Relaxed structures from a DFT study of interstitial O near the interface of amorphous Al2O3 on amorphous InGa3Zn2O8

They can include metastable forms and reference structures, such as a clean host or a free molecule. Learned potentials proposed many of the starting structures, and made any amorphous part.

A periodic cell (Al52Ga30In10O159Zn20, charge +1, net moment 1 μB), relaxed in r2SCAN:
271
Lattice="11 0 0 0 11 0 0 0 25.3497" pbc="T T T"
Ga 8.35 3.912 0.234
O 7.846 9.373 0.217
O 0.264 9.905 0.268
In 2.498 3.911 0.418
Zn 7.531 0.321 0.693
Zn 3.588 0.695 0.674
O 5.601 7.197 0.732
Ga 5.527 5.233 0.948
Ga 9.568 9.09 0.916
Ga 3.418 7.342 0.985
O 5.775 3.195 1.201
O 3.67 5.473 1.152
O 8.926 5.473 1.168
In 10.961 6.193 1.25
O 1.497 7.727 1.187
O 8.964 2.837 1.621
O 0.353 0.989 1.743
O 2.975 2.308 1.665
Zn 10.91 2.871 1.693
O 3.283 10.106 1.697
Zn 1.434 9.715 1.871
O 8.963 10.558 2.11
O 6.246 0.359 2.17
O 0.764 4.467 2.332
O 9.849 7.802 2.332
Ga 6.027 2.104 2.614
O 6.001 5.506 2.784
Zn 8.294 6.407 2.793
O 3.916 7.832 2.754
Ga 10.27 0.381 3.123
O 7.246 8 3.117
Zn 8.667 3.721 3.271
Ga 5.606 7.284 3.287
Ga 2.81 2.034 3.442
Ga 3.851 9.872 3.413
In 7.264 10.017 3.44
O 0.365 9.84 3.568
O 7.267 2.474 3.93
O 4.633 2.558 3.858
Zn 4.764 4.588 3.887
O 0.943 6.724 3.874
Ga 10.717 8.085 3.948
O 2.885 0.364 4.097
Ga 1.252 4.822 4.076
O 10.019 1.852 4.246
O 8.701 5.254 4.346
Zn 2.798 7.14 4.293
O 5.401 9.792 4.39
O 1.74 2.946 4.59
O 3.096 5.209 4.679
O 8.635 10.694 4.887
O 2.921 8.925 5.005
O 5.1 7.23 5.115
Zn 1.596 10.378 5.051
Ga 8.322 1.543 5.169
Ga 5.47 2.477 5.555
O 5.876 4.28 5.613
O 10.107 8.055 5.662
Zn 10.743 2.895 5.812
O 0.53 4.713 5.832
Ga 4.583 8.86 5.936
O 6.657 1.194 6.109
In 7.794 4.953 6.274
Zn 4.79 5.875 6.38
O 8.807 2.866 6.454
In 2.456 3.891 6.521
Zn 10.742 6.329 6.586
In 9.073 9.576 6.634
O 0.642 10.402 6.663
O 4.04 2.435 6.756
O 4.488 10.446 6.977
O 7.046 9.188 7.127
Ga 6.268 10.83 7.306
O 0.986 2.481 7.437
O 9.189 5.78 7.507
O 1.298 7.102 7.482
Zn 1.707 0.668 7.615
O 6.307 6.063 7.595
Ga 0.885 8.831 7.673
O 3.647 5.115 7.769
O 4.196 8.039 7.757
O 8.88 0.262 7.967
In 8.055 2.158 8.395
Ga 4.485 1.934 8.471
O 10.161 9.016 8.471
Zn 2.855 6.751 8.646
O 6.135 1.115 8.693
O 7.111 3.952 8.742
In 6.193 7.843 8.691
Ga 3.862 9.765 8.675
O 3.171 0.75 8.9
Ga 5.454 4.838 8.884
O 2.041 9.504 8.896
Ga 0.372 2.697 9.193
Zn 8.884 5.037 9.23
O 9.633 3.147 9.532
O 5.468 9.65 9.63
Ga 9.664 10.78 9.62
O 4.535 3.301 9.686
O 0.218 0.88 9.775
O 7.899 7.558 9.828
O 1.611 3.885 9.889
Ga 9.682 7.899 9.867
O 5.063 6.275 10.006
O 10.276 6.24 10.217
Zn 1.885 0.025 10.308
Zn 6.339 0.161 10.519
O 8.262 0.799 10.509
O 2.347 6.885 10.696
Ga 3.118 3.295 10.853
O 9.947 9.432 10.983
O 8.025 5.101 11.242
In 0.827 5.367 11.217
O 2.987 9.798 11.28
O 2.485 1.693 11.541
In 9.325 2.216 11.627
Zn 7.497 6.978 11.582
Ga 4.23 6.463 11.671
Ga 2.161 8.349 11.946
O 5.367 0.996 12.001
O 3.522 4.666 12.046
O 10.806 3.594 12.082
O 8.084 4.076 12.07
O 5.831 7.252 12.405
Zn 3.752 0.106 12.474
Ga 9.858 9.195 12.848
O 10.402 0.871 12.867
Ga 1.179 1.377 12.857
O 8.367 8.058 12.977
O 0.586 8.314 12.991
O 3.354 7.471 13.065
O 0.71 5.613 13.302
Ga 6.227 1.705 13.426
O 2.096 10.936 13.541
O 8.093 2.031 13.615
O 6.039 3.566 13.635
Ga 6.622 8.429 13.638
Al 0.128 4.033 13.83
Zn 4.188 4.157 13.75
O 6.487 10.222 13.883
O 1.328 2.735 14.011
Al 7.798 3.967 13.97
Al 0.73 7.049 14.274
O 9.699 10.007 14.502
O 9.505 4.015 14.584
Ga 9.463 0.895 14.665
O 7.478 5.589 14.746
Al 3.721 7.501 14.867
O 4.223 5.716 15.004
O 5.525 1.409 15.179
O 5.793 7.648 15.152
O 3.453 9.281 15.178
Al 2.101 10.44 15.213
O 2.08 6.808 15.335
O 10.331 7.266 15.289
O 3.299 3.445 15.483
Al 6.455 10.911 15.48
Al 5.881 5.826 15.647
Al 8.773 6.489 15.704
Al 1.492 2.507 15.805
O 0.807 4.279 15.819
Al 2.525 5.121 15.85
O 10.561 1.909 15.894
O 8.084 0.384 15.988
O 2.331 0.967 16.049
Al 9.995 8.968 15.981
O 0.73 9.633 16.047
O 8.305 8.206 16.113
Al 4.791 2.736 16.192
Al 9.872 3.591 16.391
O 5.854 4.148 16.47
O 5.777 9.793 16.619
Al 6.661 8.218 16.794
Al 4.122 9.312 16.844
O 8.151 2.895 16.943
O 9.041 5.196 16.912
O 4.103 7.593 17.059
O 6.755 6.371 17.189
Al 7.373 4.444 17.375
Al 8.043 1.251 17.533
O 2.636 5.267 17.6
O 2.937 10.209 17.648
O 4.368 1.982 17.686
O 1.616 2.585 17.764
Al 1.197 9.624 17.791
Al 2.751 1.042 17.925
O 10.266 9.127 18.102
O 10.398 3.485 18.202
Al 2.909 6.936 18.164
O 1.475 7.956 18.247
O 6.604 0.639 18.347
Al 1.284 4.331 18.388
O 9.45 0.848 18.51
Al 0.008 1.82 18.544
O 6.955 8.53 18.517
O 0.975 0.23 18.578
O 0.215 5.732 18.598
Al 9.558 5.061 18.977
Al 7.347 6.826 18.973
Al 10.839 7.436 18.974
O 7.606 4.783 19.096
O 9.091 6.865 19.103
Al 5.203 1.567 19.229
Al 9.546 10.267 19.349
Al 6.455 10.06 19.424
O 4.779 9.355 19.603
O 3.461 0.944 19.677
O 3.531 6.782 19.785
O 6.048 2.906 20.144
O 1.974 4.248 20.096
O 6.033 6.431 20.098
O 8.055 10.136 20.235
O 0.563 1.915 20.252
Al 1.079 0.164 20.478
Al 6.215 4.692 20.545
O 5.77 0.454 20.631
Al 4.978 7.836 20.611
O 2.182 9.745 20.584
O 9.879 4.699 20.693
O 0.273 7.494 20.691
Al 3.862 10.471 20.677
O 10.537 10.326 20.77
Al 3.026 5.498 20.857
Al 1.39 3.032 21.271
O 4.454 4.598 21.404
Al 6.654 1.798 21.497
Al 1.808 8.16 21.539
O 6.335 8.632 21.536
Al 0.132 5.828 21.565
O 3.679 8.214 21.87
Al 7.697 9.594 21.89
O 8.332 2.354 21.97
O 7.264 4.885 22.036
O 1.888 6.261 21.958
Al 8.943 4.211 22.15
O 1.091 0.417 22.273
O 2.77 2.447 22.265
O 0.506 3.994 22.415
O 3.99 10.927 22.487
Al 10.708 10.19 22.592
Al 4.21 3.389 22.676
O 9.178 9.067 22.719
O 7.181 0.124 22.842
O 9.856 6.035 22.784
O 5.701 2.456 22.851
O 0.896 8.841 23.037
Al 2.563 0.823 23.05
Al 6.642 5.772 23.445
O 5.07 6.401 23.428
Al 8.531 1.389 23.471
Al 4.275 7.919 23.476
Al 5.452 10.813 23.526
Al 9.312 7.482 23.55
O 10.024 0.492 23.874
O 9.308 3.759 23.946
O 7.64 7.122 24.032
Al 0.072 3.984 24.084
O 5.458 9.145 24.122
O 4.099 3.499 24.432
O 2.946 8.026 24.629
O 2.144 0.563 24.703
Al 5.753 2.602 24.772
O 6.686 4.589 24.827
Al 1.115 8.395 24.779
O 5.168 0.869 24.906
O 7.575 1.926 24.874
O 0.952 5.187 25.006
O 10.323 7.71 24.993
O 0.553 2.613 25.089
Al 6.637 8.198 25.062
Al 0.435 0.765 25.226

A periodic cell (Al52Ga30In10O159Zn20, charge +2), relaxed in r2SCAN:
271
Lattice="11 0 0 0 11 0 0 0 25.3497" pbc="T T T"
Ga 8.349 3.895 0.232
O 7.857 9.374 0.219
O 0.267 9.897 0.275
In 2.497 3.902 0.423
Zn 7.554 0.324 0.708
Zn 3.586 0.688 0.685
O 5.579 7.172 0.68
Ga 9.572 9.081 0.932
Ga 5.524 5.218 0.957
Ga 3.408 7.326 1.002
O 5.779 3.198 1.207
O 3.666 5.458 1.175
O 8.916 5.457 1.19
O 1.497 7.72 1.201
In 10.963 6.185 1.265
O 8.975 2.839 1.626
O 2.973 2.302 1.671
Zn 10.922 2.859 1.711
O 3.282 10.099 1.709
O 0.357 0.978 1.752
Zn 1.431 9.711 1.888
O 8.97 10.553 2.115
O 6.254 0.358 2.169
O 0.757 4.465 2.349
O 9.848 7.788 2.347
Ga 6.031 2.099 2.618
O 6.003 5.517 2.786
Zn 8.291 6.403 2.821
O 3.925 7.823 2.762
Ga 10.276 0.367 3.139
O 7.234 8.007 3.061
Zn 8.669 3.726 3.277
Ga 5.608 7.287 3.319
Ga 3.849 9.877 3.427
In 7.268 10.018 3.445
Ga 2.811 2.032 3.451
O 0.367 9.826 3.587
O 7.275 2.475 3.927
O 4.636 2.55 3.858
Zn 4.757 4.577 3.87
O 0.947 6.722 3.879
Ga 10.711 8.074 3.968
O 2.87 0.362 4.106
Ga 1.256 4.829 4.093
O 10.027 1.851 4.243
Zn 2.79 7.152 4.298
O 8.69 5.249 4.374
O 5.406 9.788 4.389
O 1.75 2.962 4.594
O 3.114 5.227 4.704
O 8.648 10.689 4.885
O 2.934 8.928 5.016
O 5.133 7.249 5.142
Zn 1.598 10.376 5.083
Ga 8.327 1.538 5.168
Ga 5.472 2.478 5.56
O 5.867 4.286 5.594
O 10.075 8.012 5.673
Zn 10.751 2.883 5.811
O 0.524 4.713 5.847
Ga 4.598 8.879 5.955
O 6.663 1.194 6.104
In 7.778 4.905 6.311
Zn 4.77 5.866 6.347
O 8.821 2.856 6.451
In 2.446 3.871 6.541
Zn 10.717 6.309 6.624
In 9.083 9.575 6.64
O 0.59 10.364 6.66
O 4.046 2.448 6.755
O 4.507 10.467 6.981
O 7.05 9.189 7.133
Ga 6.288 10.838 7.324
O 0.97 2.474 7.438
O 1.285 7.08 7.512
O 9.166 5.752 7.571
O 6.285 6.099 7.566
Zn 1.601 0.629 7.697
Ga 0.864 8.806 7.696
O 3.659 5.122 7.752
O 4.186 8.061 7.765
O 8.868 0.257 7.972
In 8.064 2.163 8.397
Ga 4.48 1.931 8.464
O 10.143 8.998 8.486
O 7.067 3.971 8.559
O 6.142 1.137 8.697
Zn 2.869 6.76 8.66
In 6.177 7.868 8.714
Ga 3.853 9.801 8.674
O 3.164 0.759 8.901
Ga 5.411 4.843 8.86
O 2.023 9.543 8.877
Ga 0.356 2.73 9.195
Zn 8.831 5.081 9.333
O 9.612 3.181 9.533
O 5.467 9.683 9.625
Ga 9.653 10.795 9.632
O 0.227 0.884 9.721
O 4.54 3.306 9.676
O 1.623 3.915 9.843
O 7.877 7.509 9.831
Ga 9.649 7.903 9.893
O 5.008 6.291 9.963
Zn 1.892 0.051 10.333
O 10.247 6.246 10.274
Zn 6.336 0.188 10.531
O 8.261 0.841 10.498
O 2.335 6.903 10.69
Ga 3.114 3.31 10.834
O 9.914 9.445 10.989
O 7.738 4.978 11.123
In 0.843 5.375 11.211
O 2.992 9.806 11.276
O 2.478 1.714 11.525
In 9.301 2.265 11.642
Zn 7.516 6.847 11.596
Ga 4.227 6.469 11.657
Ga 2.161 8.36 11.945
O 5.357 1.016 12.005
O 3.507 4.678 12.032
O 10.918 3.535 12.053
O 8.242 4.132 12.094
O 5.83 7.266 12.351
Zn 3.743 0.124 12.479
Ga 1.158 1.433 12.834
Ga 9.842 9.161 12.846
O 10.387 0.909 12.863
O 8.374 7.996 12.962
O 0.587 8.315 12.989
O 3.355 7.47 13.056
O 0.696 5.613 13.297
Ga 6.223 1.755 13.411
O 2.068 10.97 13.514
O 8.086 2.039 13.621
O 6.042 3.606 13.612
Ga 6.626 8.415 13.596
Zn 4.183 4.165 13.737
Al 0.139 4.027 13.81
Al 7.817 3.999 13.911
O 6.508 10.203 13.851
O 1.344 2.747 14.035
Al 0.733 7.047 14.27
O 9.7 10.006 14.479
Ga 9.466 0.903 14.647
O 9.525 4.007 14.573
O 7.493 5.596 14.738
Al 3.723 7.498 14.853
O 4.225 5.715 15.001
O 5.792 7.647 15.123
O 3.426 9.288 15.146
O 5.534 1.413 15.157
Al 2.073 10.451 15.175
O 2.084 6.802 15.33
O 10.339 7.271 15.29
Al 6.471 10.911 15.437
O 3.309 3.444 15.487
Al 5.891 5.82 15.626
Al 8.78 6.493 15.695
Al 1.5 2.499 15.818
O 10.569 1.9 15.902
O 0.819 4.275 15.866
Al 2.536 5.117 15.853
O 8.094 0.377 15.975
Al 9.992 8.975 15.96
O 0.724 9.642 16.047
O 2.337 0.95 16.053
O 8.308 8.21 16.105
Al 4.804 2.734 16.18
Al 9.888 3.59 16.381
O 5.866 4.146 16.459
O 5.776 9.807 16.588
Al 6.652 8.224 16.762
Al 4.117 9.332 16.79
O 8.169 2.894 16.948
O 9.053 5.199 16.909
O 4.11 7.616 17.04
O 6.755 6.377 17.175
Al 7.384 4.44 17.358
Al 8.061 1.248 17.516
O 2.647 5.277 17.605
O 4.382 1.979 17.677
O 2.963 10.199 17.674
O 1.627 2.57 17.772
Al 1.209 9.626 17.785
Al 2.766 1.036 17.923
Al 2.926 6.949 18.15
O 10.271 9.121 18.114
O 10.411 3.485 18.206
O 1.482 7.957 18.25
O 6.619 0.647 18.34
Al 1.284 4.325 18.362
O 9.45 0.835 18.522
Al 0.014 1.812 18.545
O 6.95 8.541 18.49
O 0.985 0.22 18.588
O 0.221 5.732 18.624
Al 7.345 6.834 18.943
Al 9.555 5.054 18.971
Al 10.837 7.444 18.954
O 7.605 4.788 19.084
O 9.093 6.866 19.101
Al 5.213 1.582 19.221
Al 6.469 10.085 19.374
Al 9.542 10.252 19.356
O 3.48 0.953 19.677
O 4.824 9.353 19.669
O 3.548 6.789 19.777
O 6.049 2.92 20.144
O 1.976 4.239 20.083
O 6.05 6.444 20.096
O 8.041 10.088 20.243
O 0.56 1.905 20.259
Al 1.078 0.155 20.482
Al 6.232 4.703 20.532
O 5.787 0.466 20.626
Al 4.977 7.816 20.633
O 2.206 9.748 20.602
O 9.866 4.692 20.694
O 0.268 7.494 20.689
Al 3.883 10.498 20.684
Al 3.029 5.489 20.821
O 10.537 10.307 20.778
Al 1.393 3.027 21.266
O 4.455 4.612 21.409
Al 6.651 1.814 21.495
Al 0.117 5.806 21.562
Al 1.816 8.174 21.55
O 6.334 8.58 21.626
O 1.876 6.27 21.907
O 3.679 8.18 21.895
Al 7.697 9.586 21.912
O 8.331 2.348 21.976
O 7.265 4.883 22.035
Al 8.936 4.194 22.152
O 1.094 0.406 22.279
O 2.773 2.444 22.265
O 0.517 4.004 22.412
O 4 10.925 22.495
Al 10.71 10.187 22.605
Al 4.21 3.393 22.676
O 9.182 9.064 22.731
O 9.857 6.04 22.782
O 7.183 0.113 22.855
O 5.7 2.456 22.854
O 0.896 8.829 23.044
Al 2.565 0.82 23.056
O 5.081 6.404 23.42
Al 8.528 1.375 23.475
Al 6.66 5.767 23.451
Al 4.28 7.928 23.505
Al 5.456 10.823 23.542
Al 9.32 7.48 23.561
O 10.026 0.487 23.88
O 9.313 3.765 23.945
O 7.648 7.117 24.045
Al 0.078 3.98 24.085
O 5.463 9.151 24.138
O 4.101 3.511 24.433
O 2.944 8.012 24.642
O 2.147 0.557 24.708
Al 5.752 2.608 24.776
O 6.686 4.582 24.825
Al 1.114 8.389 24.793
O 5.163 0.879 24.914
O 7.58 1.928 24.879
O 0.953 5.184 25.012
O 10.326 7.699 25.008
O 0.555 2.609 25.094
Al 6.65 8.201 25.072
Al 0.439 0.759 25.236

A periodic cell (Al52Ga30In10O159Zn20, net moment 2 μB), relaxed in r2SCAN:
271
Lattice="11 0 0 0 11 0 0 0 25.3497" pbc="T T T"
Ga 8.366 3.893 0.241
O 7.873 9.359 0.237
O 0.292 9.897 0.297
In 2.525 3.888 0.432
Zn 7.568 0.317 0.705
Zn 3.62 0.657 0.683
O 5.635 7.184 0.775
Ga 9.592 9.072 0.934
Ga 5.548 5.222 0.967
Ga 3.432 7.327 1.019
O 5.8 3.173 1.217
O 3.689 5.457 1.163
O 8.944 5.452 1.167
In 10.974 6.178 1.234
O 1.512 7.712 1.203
O 8.965 2.806 1.633
O 2.995 2.275 1.676
Zn 10.913 2.868 1.696
O 3.293 10.095 1.746
O 0.362 0.987 1.774
Zn 1.446 9.68 1.916
O 8.987 10.536 2.144
O 6.271 0.326 2.164
O 0.772 4.466 2.325
O 9.865 7.773 2.333
Ga 6.017 2.062 2.624
O 5.997 5.475 2.818
Zn 8.3 6.359 2.79
O 3.922 7.804 2.798
Ga 10.291 0.362 3.158
O 7.267 7.957 3.157
Zn 8.662 3.602 3.322
Ga 5.616 7.257 3.329
Ga 2.799 1.987 3.455
Ga 3.842 9.845 3.473
In 7.284 9.985 3.451
O 0.369 9.808 3.612
O 4.629 2.503 3.872
Zn 4.766 4.537 3.921
O 0.967 6.722 3.903
O 7.235 2.378 3.991
Ga 10.702 8.048 3.97
O 2.833 0.323 4.143
Ga 1.258 4.815 4.074
O 9.96 1.819 4.288
O 8.699 5.182 4.33
Zn 2.815 7.129 4.374
O 5.424 9.773 4.396
O 1.721 2.937 4.558
O 3.1 5.187 4.688
O 8.622 10.628 4.953
O 2.982 8.908 5.08
Zn 1.593 10.297 5.147
O 5.147 7.206 5.172
Ga 8.279 1.459 5.269
Ga 5.489 2.392 5.568
O 5.884 4.218 5.645
O 10.005 7.945 5.643
Zn 10.695 2.883 5.81
O 0.5 4.682 5.82
Ga 4.694 8.864 5.994
O 6.646 1.123 6.227
In 7.787 4.954 6.238
Zn 4.785 5.834 6.413
O 8.758 2.826 6.529
In 2.418 3.844 6.52
Zn 10.709 6.278 6.619
O 4.009 2.408 6.708
In 9.013 9.462 6.681
O 0.502 10.262 6.688
O 4.56 10.444 7.024
O 6.986 9.051 7.177
O 0.917 2.403 7.383
O 9.149 5.713 7.53
O 1.274 7.043 7.495
Ga 6.347 10.758 7.561
Zn 1.496 0.553 7.705
O 3.596 5.087 7.742
O 6.28 5.973 7.67
O 4.193 8.028 7.832
Ga 0.778 8.732 7.783
O 8.614 0.147 8.089
Ga 4.398 1.881 8.413
In 7.972 2.21 8.487
O 10.03 8.857 8.511
Zn 2.841 6.706 8.675
Ga 3.83 9.77 8.665
O 6.073 1.202 8.778
In 6.133 7.77 8.829
O 3.088 0.713 8.869
O 1.989 9.489 8.899
Ga 5.423 4.79 8.955
Ga 0.289 2.68 9.126
O 7.101 3.982 9.146
Zn 8.761 5.114 9.322
O 9.603 3.184 9.547
O 5.535 9.764 9.55
O 0.142 0.815 9.644
O 4.432 3.269 9.625
O 1.507 3.916 9.72
Ga 9.493 10.854 9.75
O 4.883 6.234 10.007
Ga 9.477 7.852 9.969
O 7.743 7.235 10.059
O 10.161 6.213 10.315
Zn 1.809 10.995 10.32
Zn 6.244 0.289 10.643
O 8.187 0.975 10.587
Ga 2.962 3.272 10.696
O 2.205 6.895 10.662
O 9.747 9.44 11.01
In 0.799 5.352 11.21
O 2.945 9.816 11.306
O 2.35 1.692 11.424
In 9.154 2.571 11.654
Ga 4.209 6.235 11.726
Zn 7.618 6.312 11.823
Ga 2.157 8.311 11.905
O 3.169 4.611 11.957
O 5.227 1.117 12.087
O 0.064 3.473 12.117
O 8.323 4.521 12.087
O 5.599 8.111 12.062
Zn 3.597 0.204 12.491
Ga 1.014 1.614 12.748
O 5.823 5.944 12.719
O 10.231 1.125 12.914
O 8.327 7.882 12.927
Ga 9.784 9.07 12.858
O 3.47 7.486 12.967
O 0.576 8.317 12.993
O 0.685 5.68 13.316
Ga 6.072 2.023 13.428
O 1.888 0.096 13.476
O 7.888 2.329 13.547
Ga 6.693 8.532 13.588
O 5.507 3.774 13.701
Zn 3.517 3.871 13.709
Al 8.186 4.119 13.779
O 6.705 10.314 13.79
Al 0.307 4.081 13.897
O 1.605 2.826 14
Al 0.661 7.091 14.337
O 9.736 10.01 14.433
O 9.709 3.916 14.592
Ga 9.572 0.901 14.68
Al 5.785 5.408 14.673
O 7.611 5.522 14.694
Al 3.747 7.504 14.814
O 4.026 5.681 14.855
O 5.75 7.557 14.923
O 3.375 9.332 15.047
Al 2.009 10.504 15.107
O 5.565 1.468 15.168
O 2.059 6.921 15.347
O 10.256 7.302 15.356
Al 6.554 10.983 15.372
O 3.281 3.456 15.675
O 0.894 4.323 15.812
O 8.175 0.472 15.937
O 10.686 1.913 15.914
Al 1.607 2.541 15.86
Al 2.561 5.211 15.887
Al 8.621 6.578 15.86
O 2.382 0.954 16.042
O 8.203 8.362 15.998
Al 9.94 9.014 15.966
O 0.697 9.7 16.03
Al 4.857 2.807 16.189
O 5.881 4.241 16.292
Al 9.914 3.595 16.404
O 5.772 9.821 16.414
Al 6.51 8.149 16.663
Al 4.109 9.422 16.669
O 8.177 2.951 16.938
O 9.142 5.199 16.895
O 4.193 7.701 16.986
O 7.036 6.442 17.11
Al 7.36 4.565 17.234
Al 8.086 1.31 17.51
O 2.67 5.363 17.629
O 4.444 2.018 17.683
O 2.997 10.219 17.662
O 1.683 2.599 17.789
Al 1.229 9.661 17.751
Al 2.826 1.057 17.92
Al 3.004 7.036 18.141
O 10.281 9.152 18.086
O 10.464 3.495 18.195
O 1.522 8 18.225
O 6.647 0.644 18.29
Al 1.328 4.37 18.392
O 6.89 8.576 18.394
O 9.476 0.869 18.51
Al 0.061 1.831 18.537
O 1.015 0.238 18.583
O 0.245 5.755 18.614
Al 9.559 5.086 18.919
Al 7.389 6.908 18.88
Al 10.88 7.466 18.946
O 7.615 4.808 19.016
O 9.129 6.914 19.071
Al 5.268 1.602 19.218
Al 6.488 10.089 19.33
Al 9.562 10.275 19.34
O 3.532 0.967 19.669
O 4.853 9.383 19.689
O 3.587 6.832 19.776
O 6.1 6.486 20.05
O 6.094 2.953 20.131
O 2.015 4.26 20.093
O 8.059 10.05 20.201
O 0.602 1.922 20.252
Al 1.097 0.172 20.482
Al 6.306 4.745 20.478
O 5.862 0.506 20.611
O 2.224 9.77 20.604
O 9.881 4.733 20.655
O 0.302 7.546 20.671
Al 5.036 7.852 20.65
Al 3.898 10.506 20.68
Al 3.065 5.528 20.826
O 10.543 10.355 20.774
Al 1.418 3.05 21.266
O 4.493 4.641 21.395
Al 6.686 1.864 21.483
Al 0.135 5.868 21.506
Al 1.843 8.173 21.54
O 6.358 8.564 21.675
O 1.893 6.261 21.918
O 3.7 8.19 21.901
Al 7.713 9.571 21.884
O 8.369 2.356 21.986
O 7.305 4.902 22.021
Al 8.999 4.238 22.149
O 1.12 0.423 22.28
O 2.798 2.47 22.27
O 0.476 3.972 22.398
O 4.035 10.947 22.485
Al 10.734 10.19 22.595
Al 4.244 3.427 22.667
O 9.206 9.064 22.715
O 9.883 6.057 22.753
O 7.217 0.092 22.863
O 5.733 2.485 22.85
O 0.928 8.846 23.047
Al 2.596 0.838 23.054
Al 6.673 5.762 23.448
Al 8.541 1.349 23.465
O 5.098 6.387 23.488
Al 9.332 7.483 23.55
Al 4.305 7.909 23.503
Al 5.489 10.796 23.535
O 10.049 0.477 23.885
O 9.33 3.803 23.962
Al 0.097 3.97 24.081
O 7.673 7.103 24.062
O 5.461 9.144 24.182
O 4.119 3.498 24.433
O 2.171 0.558 24.708
O 2.97 8.014 24.657
Al 5.775 2.605 24.771
O 6.699 4.569 24.835
Al 1.144 8.393 24.79
O 5.187 0.872 24.9
O 7.605 1.915 24.872
O 0.987 5.168 25
O 10.353 7.705 24.992
O 0.562 2.598 25.1
Al 6.659 8.182 25.085
Al 0.461 0.752 25.245
